DFT results

1. Al0.25Ga0.75As0.375Sb0.625/In0.375Ga0.625As on InP(001): HSE06 + spin-orbit coupling conduction band offset (In0.375Ga0.625As relative to Al0.25Ga0.75As0.375Sb0.625) -0.778 eV, computed bandgap of Al0.25Ga0.75As0.375Sb0.625 1.030 eV
2. Cr4GaC2P (P-6m2): r2SCAN + spin-orbit coupling mL(Ga) with spins along the c direction -0.002 μ_B, m_orb(Ga) for M ∥ a 0.000 μ_B
3. AuNb4Te8 (R-3m): r2SCAN+rVV10 Vzz at the Au nucleus -1.60 ×10²¹ V/m², Au quadrupolar asymmetry parameter ηQ 0.00, Au quadrupolar coupling magnitude 21.2 MHz, highest zero-field quadrupole resonance frequency of the Au nuclei 10.6 MHz
4. FeNi15Sb4 (P4/mmm): r2SCAN + spin-orbit coupling mL(Fe) with spins along the c direction 0.052 μ_B, m_orb(Fe) for M ∥ a 0.052 μ_B
5. monolayer lead iodide stacked on monolayer BiClTe: r2SCAN+rVV10 with HSE06 band edges conduction band offset (PbI2 relative to BiClTe) 0.204 eV
6. FeOF (Pmmn): r2SCAN + spin-orbit coupling MAE density 0.65 MJ/m³, magneto-crystalline anisotropy energy E_MCA 0.13 meV per magnetic atom
7. Nb2CoIr9 (P4/mmm): r2SCAN + spin-orbit coupling MAE density -2.55 MJ/m³, magneto-crystalline anisotropy energy E_MCA -2.8 meV per magnetic atom
8. Ba2MnCmO6 (Fm-3m): hybrid DFT (HSE06) largest absolute local magnetic moment on Cm (within atomic spheres) 5.83 μ_B, size of the largest magnetic moment inside any manganese atomic sphere 2.90 μ_B
9. LiLa2TcO6 (P2_1/c): r2SCAN shifted to the HSE06 gap direct optical absorption coefficient α at λ = 589 nm 10 per μm
10. Cs2HgNp3S8 (R3m): hybrid DFT (HSE06) computed band gap Eg 0.84 eV
11. Fe3InSn5 (P6/mmm): r2SCAN + spin-orbit coupling MAE density -0.80 MJ/m³, magneto-crystalline anisotropy energy E_MCA -0.34 meV per magnetic atom
12. CoAuAl2 (P4/mmm): r2SCAN + spin-orbit coupling mL(Co) with spins along the c direction 0.027 μ_B, mL(Al) with spins along the c direction -0.002 μ_B, m_orb(Al) for M ∥ a -0.001 μ_B
13. SrCaTeSe (R3m): r2SCAN + spin-orbit coupling intrinsic Seebeck coefficient at 900 K with DOS scattering -42 uV/K
14. KGdO2 (R-3m): r2SCAN + spin-orbit coupling MAE density 0.058 MJ/m³, magneto-crystalline anisotropy energy E_MCA 0.024 meV per magnetic atom
15. amorphous Al1O0.6N0.6 on Ge: DFT (r2SCAN) (remark: a learned potential made the glass; this method failed its lab check) density ρ of the insulating film 3.007 g/cm3, ε_inf (insulator) 3.534
16. CuAuAl2S4 (I-42m), 197Au Mössbauer effect: DFT (r2SCAN) quadrupole splitting ΔEQ of Au -0.71 mm/s, Vzz at the Au nucleus -6.65 ×10²¹ V/m², Au quadrupolar asymmetry parameter ηQ 0.00
17. CdSnSbP (Cc): r2SCAN+rVV10 single-axis rms displacement u_rms (Cd, 298 K) 0.135 Å, single-axis rms displacement u_rms (Sn, 298 K) 0.108 Å, single-axis rms displacement u_rms (Sb, 298 K) 0.113 Å, single-axis rms displacement u_rms (P, 298 K) 0.108 Å
18. Ba2YCr3O7 (Pmmm): r2SCAN + spin-orbit coupling MAE density 0.037 MJ/m³, magneto-crystalline anisotropy energy E_MCA 0.014 meV per magnetic atom
19. V2MoO8 (C2/m), holes: HSE06 + spin-orbit coupling S at carrier concentration 1e+18 cm⁻³ and T = 900 K -303 uV/K, S at carrier concentration 1e+19 cm⁻³ and T = 900 K 419 uV/K, S at carrier concentration 1e+20 cm⁻³ and T = 900 K 423 uV/K, S at carrier concentration 1e+21 cm⁻³ and T = 900 K 229 uV/K
20. Ti4NbCo (C2/m): r2SCAN + spin-orbit coupling Co orbital moment for magnetization along [401] 0.050 μ_B
21. KCePuS4 (Imma): r2SCAN+rVV10 avg. Bader charge (K) 0.83 e, avg. Bader charge (Ce) 1.96 e, avg. Bader charge (Pu) 1.95 e, avg. Bader charge (S) -1.19 e
22. Y3AuGe3 (C2/m): DFT (r2SCAN) Vzz at the Au nucleus 13.1 ×10²¹ V/m², Au quadrupolar asymmetry parameter ηQ 0.11, Au quadrupolar coupling magnitude 173 MHz, highest zero-field quadrupole resonance frequency of the Au nuclei 86.9 MHz
23. Ni2W(CN)8 (I4/mcm): DFT (r2SCAN) electron polaron mass 3.1 m₀, polaron-renormalized hole effective mass 1.9 m₀
24. CuFeS4 (P2/m): r2SCAN + spin-orbit coupling MAE density 0.024 MJ/m³, magneto-crystalline anisotropy energy E_MCA 0.013 meV per magnetic atom
25. amorphous In10Te57Se33 (at.%): r2SCAN with HSE06's shift computed Tauc band gap 0.865 eV, n (λ = 1550 nm) 3.727
26. Sc4Pt2Sn (P6_3/mmc): DFT (r2SCAN) Vzz at the Pt nucleus 12.5 ×10²¹ V/m², Pt quadrupolar asymmetry parameter ηQ 0.00
27. Mg7Au2In (I4/mmm): DFT (r2SCAN) Vzz at the Au nucleus 1.04 ×10²¹ V/m², Au quadrupolar asymmetry parameter ηQ 0.00, Au quadrupolar coupling magnitude 13.8 MHz, highest zero-field quadrupole resonance frequency of the Au nuclei 6.89 MHz
28. molybdenite (MoS2) (P6_3/mmc), lead substituting for molybdenum (Pb_Mo), growth conditions most conducive to defect formation: r2SCAN+rVV10 with HSE06 band edges defect formation enthalpy with the Fermi energy at midgap 4.86 eV
29. MnTa2Se6 (C2/m): r2SCAN + spin-orbit coupling MAE density 0.11 MJ/m³, magneto-crystalline anisotropy energy E_MCA 0.13 meV per magnetic atom
30. hexagonal Y2O2S, chromium substituting for yttrium (Cr_Y): r2SCAN with HSE06 band edges (1-/2-) thermodynamic transition level below the conduction band edge 0.18 eV
31. Mn4Pd5Au (C2/m): DFT (r2SCAN) Vzz at the Au nucleus 12.6 ×10²¹ V/m², Au quadrupolar asymmetry parameter ηQ 0.91, Au quadrupolar coupling magnitude 166 MHz, highest zero-field quadrupole resonance frequency of the Au nuclei 93.8 MHz
32. Y3Mg (P4/mmm): DFT (r2SCAN) Vzz at the Mg nucleus 0.21 ×10²¹ V/m², Mg quadrupolar asymmetry parameter ηQ 0.89, Mg quadrupolar coupling magnitude 1.03 MHz, highest zero-field quadrupole resonance frequency of the Mg nuclei 0.277 MHz